## the gas-phase reaction Fe(cod)(CO)3 → Fe(CO)3 + cod, cod: 1,5-cyclooctadiene
a collision-limit estimate on ωB97M-V//PBE0-D3(BJ) results
remark: not checked against measurements; unsure, as CCSD(T) disagrees
upper-limit estimate of log10(k∞ / s⁻¹) at T = 200 °C: 1.1
upper-limit estimate of log10(k∞ / s⁻¹) at T = 300 °C: 4.7
upper-limit estimate of log10(k∞ / s⁻¹) at T = 400 °C: 7.1

## amorphous InGaZnO_x (In/Ga/Zn molar ratio 3/1/1), O atom (bonded to 4 In; 2.87 Å from the defect) at an O vacancy holding two H (charge +2; as one H on metal and a hydroxyl; the missing O was bonded to 3 In and 1 Ga; nearest metals Ga at 1.7 Å, In at 2.3 Å, In at 2.6 Å, In at 2.9 Å and In at 3.3 Å)
HSE06 on r²SCAN geometries results
remark: such values missed their lab check; a learned potential made the glass
C_Q(¹⁷O): 3.56 MHz

## amorphous InGaZnO4 of low density (4.75 g/cm³), Zn atom (bonded to 3 O; to 4 O without the defect; 3.12 Å from the defect) at an O vacancy holding one H (charge +1; as H on metal; the missing O was bonded to 1 In and 3 Zn; nearest metals Zn at 1.9 Å, In at 1.9 Å, Zn at 2.0 Å, Zn at 3.1 Å and Zn at 3.2 Å)
DFT-r2SCAN results
remark: not checked against measurements; a learned potential made the glass; without the cell's charged background, about 0.2 eV higher per unit of positive charge; with the core hole its sign may differ
initial-state Zn 1s core-level binding energy shift relative to the Zn average in the defect-free film: 0.90 eV
initial-state Zn 1s core-level shift (CLS) from the same atom's binding energy in the pristine structure: 0.28 eV

## SiH3(NMe2) adsorbed on α-cristobalite SiO2(101) with 4.9 single silanols per nm², undissociated, 0.61 molecules/nm²
HSE06-D3//r²SCAN+rVV10 results
remark: the same calculation in r2SCAN+rVV10 missed its lab check
E_ads (negative for stable adsorption): -0.78 eV

## amorphous Al₂O₃ with 7.2×10¹⁴ OH/cm², HfCl4 adsorbed on a full inhibitor layer of butylphosphonic acid (bound by BuPO3H2 + OH* → PC4H10O3* + H2O; 5.4 per nm²), in-plane cell area 1.11 nm²
rev-vdW-DF2//r²SCAN+rVV10 results
remark: not checked against measurements; one patch of a glass that a learned potential made; the reference layer relaxed to a lower form; the slab has a lower form
non-dissociative adsorption energy (negative if bound): -0.36 eV

## β-Si₃N₄ [P6₃/m, no. 176], P substituting for Si paired with the H interstitial, charge +1, spin 1/2, about C1 symmetry, nucleus: H with 5 N at 2.41 to 2.75 Å and 3 Si at 2.66 to 2.70 Å, part of the defect and with the most spin
DFT-HSE06 results
remark: this charge is never the stable one
isotropic hyperfine constant a of the ¹H nucleus: 1378 MHz
¹H dipolar hyperfine coupling T (A∥ = a_iso + 2T): 1.12 MHz
site spin magnetisation (Voronoi-cell integration): 0.816 electrons
s contribution to the site's PAW-sphere spin magnetisation: 0.368 electrons
l = 1 component of the spin population in the atom's PAW sphere: 0.001 electrons

## reaction Ir(NH₂)₂(g) → Ir(NH₂)(g) + NH₂(g)
CCSD(T)//ωB97X-D3(BJ) results
remark: not checked against measurements
BDE at 0 K: 3.72 eV

## an O vacancy near the interface of orthorhombic Hf0.5Zr0.5O2(100) on amorphous SiO2, 1.8 Å into the orthorhombic Hf0.5Zr0.5O2 from interface 1, total charge 0, reaction: the O vacancy + H2 → 2 H on its cations
DFT-r2SCAN results
remark: one path at one site in one model; not checked against measurements
energy of the initial state with respect to the neutral site plus free H₂: 0.06 eV
transition-state energy relative to the isolated neutral site and gas-phase H₂: 0.46 eV
final-state energy, EFS, with the bare neutral site and H₂ in the gas phase as the energy zero: -1.09 eV